Computed values

Calculations on orthorhombic Ni2HfScH6 in Amm2 with PBEsol, Reuss's bound at 300 K yield a Reuss lower bound on the bulk modulus at T = 300 K from GGA-PBEsol of 133 GPa.
With PBEsol, Reuss's bound at 300 K, we obtain for tetragonal W2KO6 in P4/mmm a Reuss lower bound on the bulk modulus at T = 300 K from GGA-PBEsol of 227.2 GPa.
Calculations on hexagonal Th5SiSb3 in P6_3/mcm with PBEsol, Reuss's bound at 300 K yield a Reuss lower bound on the bulk modulus at T = 300 K from GGA-PBEsol of 89.6 GPa.
With PBEsol, Reuss's bound at 300 K, we obtain for hexagonal Zr2PN in P6_3/mmc a Reuss lower bound on the bulk modulus at T = 300 K from GGA-PBEsol of 190 GPa.
Calculations on tetragonal TlSm2Ge2 in P4/mbm with PBEsol, Reuss's bound at 300 K yield a Reuss lower bound on the bulk modulus at T = 300 K from GGA-PBEsol of 68 GPa.
Calculations on orthorhombic Mn2GdB6 in Immm with PBEsol, Reuss's bound at 300 K yield a Reuss lower bound on the bulk modulus at T = 300 K from GGA-PBEsol of 227.6 GPa.
With PBEsol, Reuss's bound at 300 K, we obtain for hexagonal Zr5GeSb3 in P6_3/mcm a Reuss lower bound on the bulk modulus at T = 300 K from GGA-PBEsol of 121.2 GPa.
Calculations on tetragonal Ru2PmP2 in I4/mmm with PBEsol, Reuss's bound at 300 K yield a Reuss lower bound on the bulk modulus at T = 300 K from GGA-PBEsol of 144 GPa.
With PBEsol, Reuss's bound at 300 K, we obtain for ThCr2B6 in Immm a Reuss lower bound on the bulk modulus at T = 300 K from GGA-PBEsol of 248.6 GPa.
Calculations on trigonal Zr3O in P-31m with PBEsol, Reuss's bound at 300 K yield a Reuss lower bound on the bulk modulus at T = 300 K from GGA-PBEsol of 138 GPa.
Calculations on Sr2Au3Ge5 in Ibam with PBEsol, Reuss's bound at 300 K yield a Reuss lower bound on the bulk modulus at T = 300 K from GGA-PBEsol of 70.9 GPa.
Calculations on rhombohedral TaCaN2 in R-3m with PBEsol, Reuss's bound at 300 K yield a Reuss lower bound on the bulk modulus at T = 300 K from GGA-PBEsol of 204.3 GPa.
When AlB2 (P6/mmm) is measured, the bulk modulus is 170 GPa. With PBEsol, Reuss's bound at 300 K, we obtain for hexagonal AlB2 in P6/mmm a Reuss lower bound on the bulk modulus at T = 300 K from GGA-PBEsol of 174 GPa.
Calculations on tetragonal GaCd4Pd3 in I4/mcm with PBEsol, Reuss's bound at 300 K yield a Reuss lower bound on the bulk modulus at T = 300 K from GGA-PBEsol of 101.2 GPa.
With PBEsol, Reuss's bound at 300 K, we obtain for monoclinic NbNdO4 a Reuss lower bound on the bulk modulus at T = 300 K from GGA-PBEsol of 121.4 GPa.
Calculations on monoclinic Bi2Ba in P2_1/m with PBEsol, Reuss's bound at 300 K yield a Reuss lower bound on the bulk modulus at T = 300 K from GGA-PBEsol of 28.1 GPa.